When the reaction [C4H9O3P]H* + Mo(NtBu)2(NMe2)2 → [C4H9O3P]Mo(NtBu)2(NMe2)* + HNMe2 (Mo(NtBu)2(NMe2)2 = bis(tert-butylimido)bis(dimethylamido)molybdenum) at a full inhibitor layer of butylphosphonic acid (bound by BuPO3H2 + OH* → PC4H10O3* + H2O; 3.4 per nm²), less one molecule per cell, on amorphous SiO2 with 4.1 OH per nm² (1.45 nm² cell, gas at 10 Pa) is calculated with transition-state theory on optB88-vdW//r²SCAN+rVV10 (remark: not checked against measurements; a chelated product may be lower; a lower path may exist; from a constrained structure, not a true saddle; one patch of a glass that a learned potential made; the slab has a lower form; the top may be a constrained point on the way into the layer; with estimated vibrations), the log10 of the reverse rate constant in s⁻¹ at 250 °C is 0.1.